crystal & symmetry & method & result \\
\hline
K3NaSi4 & P21/c & DFT (r2SCAN) & C46 -0.6 GPa \\
La$_{4}$RhSe$_{2}$S & P2/m & r²SCAN+rVV10 & closest La–Rh contact distance 2.85 Å; closest La–S contact distance 2.94 Å; closest La–Se contact distance 3.04 Å \\
PdSi$_{3}$Sr$_{2}$Zn$_{4}$ & P-4m2, #115 & DFT (r2SCAN) & palladium 4d occupation number per atom 9.6; occupied Pd 4d band center relative to the Fermi level -3.06 eV; zinc 3d occupation number per atom 10; occupied Zn 3d band center relative to the Fermi level -7.69 eV; silicon 3p occupation number per atom 4.0; occupied Si 3p band center relative to the Fermi level -2.80 eV \\
O$_{8}$ScTe$_{2}$V & P2$_{1}$/c, #14 & r²SCAN+rVV10 & density of states effective mass of holes 7.7 m0; effective density of states at the valence band edge at 300 K 5.4e+20 cm⁻³; ΔE(VB1–VB2) 0.00 eV \\